First-principles data

According to ωB97M-V/SMD//B3LYP-D4, the first transition state in the aqueous oxidation of the Ge-Si bond of GeH2(OH)-SiH3 (a cluster model of SiGe) by H2SO5 (3 further explicit waters, etchant at 1 mol/L, its parts already together, multistep oxidation; at this point: Si-O forms and 2 H transfers) has a Wiberg bond index (WBI) for the Ge-Si bond to the departing group of 0.94, an IAO-derived charge of the germanium center of 0.59 e and a net atomic charge of the leaving Si from IAO population analysis of 0.55 e.